{"formula": "Tl₂HgGeCl₆", "sg": "P1̄", "xc": "r²SCAN+rVV10", "distance between the nearest germanium and chlorine atoms [angstrom]": 2.60, "distance between the nearest mercury and chlorine atoms [angstrom]": 2.63, "distance between the nearest thallium and chlorine atoms [angstrom]": 3.23}
{"formula": "PtPS", "sg": "P2₁3", "xc": "DFT-r2SCAN", "distance between the nearest phosphorus and sulfur atoms [angstrom]": 2.13, "distance between the nearest platinum and phosphorus atoms [angstrom]": 2.38}
{"formula": "SrNiZnGe₂", "sg": "I4̄m2", "xc": "DFT-r2SCAN", "distance between the nearest nickel and germanium atoms [angstrom]": 2.47, "distance between the nearest zinc and germanium atoms [angstrom]": 2.47, "distance between the nearest strontium and germanium atoms [angstrom]": 3.26}
{"formula": "Pd₂Au₂Zn₅", "sg": "P1̄", "xc": "DFT-r2SCAN", "distance between the nearest palladium and zinc atoms [angstrom]": 2.58, "distance between the nearest gold and zinc atoms [angstrom]": 2.63}
{"formula": "LiCaGdSe₃", "sg": "C2/m", "xc": "DFT-r2SCAN", "distance between the nearest lithium and selenium atoms [angstrom]": 2.54, "distance between the nearest gadolinium and selenium atoms [angstrom]": 2.84, "distance between the nearest calcium and selenium atoms [angstrom]": 3.01}
{"formula": "CsAgFe₂Br₈", "sg": "P3̄", "xc": "r²SCAN+U+rVV10", "distance between the nearest iron and bromine atoms [angstrom]": 2.35, "distance between the nearest silver and bromine atoms [angstrom]": 2.82, "distance between the nearest cesium and bromine atoms [angstrom]": 3.87}
{"formula": "Np₂H₂IBr₃", "sg": "P3m1", "xc": "r²SCAN+rVV10", "distance between the nearest neptunium and hydrogen atoms [angstrom]": 2.31, "distance between the nearest neptunium and bromine atoms [angstrom]": 3.01, "distance between the nearest hydrogen and iodine atoms [angstrom]": 3.15}
{"formula": "CrPaGe₂O₈", "sg": "I4̄m2", "xc": "r²SCAN+U", "distance between the nearest germanium and oxygen atoms [angstrom]": 1.73, "distance between the nearest chromium and oxygen atoms [angstrom]": 2.10, "distance between the nearest protactinium and oxygen atoms [angstrom]": 2.16}
{"formula": "AgBiS₂", "sg": "I4₁/amd", "xc": "DFT-r2SCAN", "distance between the nearest silver and sulfur atoms [angstrom]": 2.79, "distance between the nearest bismuth and sulfur atoms [angstrom]": 2.79}
{"formula": "Rb₂SiBrCl₅", "sg": "I4mm", "xc": "r²SCAN+rVV10", "distance between the nearest silicon and chlorine atoms [angstrom]": 2.22, "distance between the nearest silicon and bromine atoms [angstrom]": 2.43, "distance between the nearest rubidium and bromine atoms [angstrom]": 3.49}
{"formula": "SrGa₃Sn", "sg": "Imm2", "xc": "DFT-r2SCAN", "nearest-neighbour Ga–Ga distance [angstrom]": 2.58, "distance between the nearest gallium and tin atoms [angstrom]": 2.69, "distance between the nearest strontium and gallium atoms [angstrom]": 3.37}
{"formula": "GdFeC₂", "sg": "Amm2", "xc": "DFT-r2SCAN", "nearest-neighbour C–C distance [angstrom]": 1.41, "distance between the nearest iron and carbon atoms [angstrom]": 1.92, "distance between the nearest gadolinium and carbon atoms [angstrom]": 2.63}
{"formula": "La₂Cu₄ZnAl₃", "sg": "P4̄m2", "xc": "DFT-r2SCAN", "distance between the nearest copper and aluminum atoms [angstrom]": 2.46, "distance between the nearest copper and zinc atoms [angstrom]": 2.50, "distance between the nearest lanthanum and copper atoms [angstrom]": 3.24}
{"formula": "Co₁₃Pt₃", "sg": "P6̄m2", "xc": "DFT-r2SCAN", "nearest-neighbour Co–Co distance [angstrom]": 2.42, "distance between the nearest cobalt and platinum atoms [angstrom]": 2.56}
{"formula": "SrTi₂As₂O", "sg": "P4/mmm", "xc": "DFT-r2SCAN", "distance between the nearest titanium and oxygen atoms [angstrom]": 2.01, "distance between the nearest titanium and arsenic atoms [angstrom]": 2.70, "distance between the nearest strontium and arsenic atoms [angstrom]": 3.34}
{"formula": "VNiAl₂", "sg": "P4/mmm", "xc": "DFT-r2SCAN", "distance between the nearest nickel and aluminum atoms [angstrom]": 2.60, "distance between the nearest vanadium and aluminum atoms [angstrom]": 2.60}